DFT results

cubic HfNb3C4 (hafnium niobium carbide) (Pm-3m) | LDA | softest optical mode frequency at q = 0 (negative if unstable) 187.9 cm⁻¹
HfZr2S2Se4 (P3m1), at 1.5 GPa | r2SCAN+D3(BJ) | softest optical mode frequency at q = 0 (negative if unstable) 25.19 cm⁻¹